DFT results

Compound	Case	Method	Remark	Result
α-Al2O3	vacancy-calcium pair (VO–CaAl), charge +2, spin 1/2, about C1 symmetry, nucleus: O with 4 Al at 1.86 to 2.00 Å, 2.61 Å from the atom with the most spin	r2SCAN on HSE06 geometries	in a test radical the isotropic part was over 25% off the all-electron value	isotropic ¹⁷O hyperfine coupling a -3.31 MHz; axial ¹⁷O hyperfine coupling b (A∥ = a + 2b) -6.11 MHz
beta-Ga2O3	sulfur substitutional on oxygen (SO), charge +2, at a 3-fold site of O, C1 symmetry	HSE06 at r2SCAN's lattice	-	bond length S-O (at the defect) 1.673 Å
Si dangling bond with one Ge and two O back-bonds close to the interface between a SiO2 overlayer and Ge(001)	1.1 Å into the amorphous SiO2 from interface 2, total charge 0, reaction: Si• + HCl → Si-Cl + H	r2SCAN + transition-state theory with a kT/h prefactor	one path at one site in one model; the products have a lower arrangement; not checked against measurements	log10 of the zero-point-corrected reverse rate per second (at 125 °C) 9.6; log10 of the zero-point-corrected reverse rate per second (at 400 °C) 11.2
rutile TiO2	nickel substitutional on titanium (NiTi), charge -2, spin 1, about D2h symmetry	PBEsol on HSE06 geometries	-	net spin on all the Ni atoms 1.49 electrons; net spin on all the O atoms 0.36 electrons; net spin on all the Ti atoms 0.15 electrons
elementary step CH3CH2CH2CH* + * → CH3CH2CH2C* + H* on Pt(111)	-	harmonic transition-state theory on r2SCAN+rVV10//rev-vdW-DF2	the same calculation in rev-vdW-DF2 missed its lab check on barriers	log10 of the forward rate constant in s⁻¹ (200 °C) 12.2; log10 of the forward rate constant in s⁻¹ (300 °C) 12.2; log10 of the forward rate constant in s⁻¹ (400 °C) 12.3; log10 of the backward rate constant in s⁻¹ (300 °C, per site at unit coverages) 3.0
amorphous GeO2	one HF molecule, at one cell's bottleneck, in a ring of 11 Ge and 11 O atoms, centred 2.02 Å from the nearest atom of the undisturbed glass, closest contact H to O 1.41 Å	transition-state theory on r2SCAN+rVV10	not checked against measurements; a learned potential made the glass; may hold only below about 10^1 Pa; uncertain by an order of magnitude or more; a real film may be far more permeable	log10 of the permeability in mol/(m s Pa) (that cell's, dilute gas, 25 °C) -18.9
amorphous indium-gallium oxide (1:2 In:Ga)	Ga atom (bonded to 5 O; to 4 O without the defect; 2.43 Å from the defect) at interstitial H (charge +1; as a hydroxyl; nearest metals Ga at 2.3 Å, Ga at 2.4 Å, In at 2.5 Å, Ga at 3.0 Å and In at 3.0 Å)	DFT-r2SCAN	such values missed their lab check; a learned potential made the glass	quadrupole coupling C_Q of ⁷¹Ga -16.3 MHz; field-gradient asymmetry η 0.74
elementary step HCOOH* → HCOO* + H* on Rh(111) precovered with 1.3 cyclopentadienyl groups per nm²	1.57 nm² cell	rev-vdW-DF2	this method missed its lab check on clean surfaces' barriers; the clean surface's cell may differ in width	energy of the transition state less that on the clean surface, both relative to the gas -0.11 eV
product complex of the gas-phase abstraction Al(CH3CH(CH3)O)(CH3)2 + O → Al(CH3CH(CH3)O)(CH2)(CH3) + OH	triplet	ωB97X-D3(BJ)	-	entropy at 298 K and 1 bar relative to the separated reactants -116.2 J/(mol K); Al-O distance (additional bond between the two reactants) 1.72 Å; Al-O Mayer bond order (additional bond between the two reactants) 1.17; total Hirshfeld charge on the first reactant's atoms 0.42 e; net spin population on the first reactant's atoms 1.96
HfO2(-111) (monoclinic, clean surface)	surface Hf atom (bonded to 5 O, and to O of the adsorbate; 1.0 Å below the adsorbate-free surface's top heavy atom) beside intact adsorbed acetone, coverage 0.76 per nm²	PBEsol ΔSCF on r2SCAN+rVV10 geometries	its lab check passed, but had no case like this; a bond of the surface opens; less sure for a transition metal in a compound	core-level Hf 4f7/2 binding-energy shift (relative to the substrate's own line) -0.27 eV
interfacial Ni in the Ir(111)/N-TiN(111) coincidence interface (N-terminated TiN)	one solute atom per 1.02 nm², matched at 16:13 surface cells, rotated by 13.9°, TiN strained by 0.8% and 0.8%	RPBE	the same calculation in r2SCAN missed its lab check; an idealized interface, with no sites tried inside the TiN	Rice-Wang change in the work of separation per solute atom (negative if embrittling) (solute on the TiN fracture surface) 0.73 eV
O-precovered Ru(0001) (0.25 ML, hcp sites, 2×2)	C atom (bonded to 3 H and C; one of 2 alike) of intact adsorbed SiH3(NEt2), coverage 0.99 per nm²	r2SCAN+rVV10	at best metastable, as a reacted form is lower	bond length C-H 1.09 Å; bond length C-C 1.53 Å; height above the adsorbate-free surface's top heavy atom 2.9 Å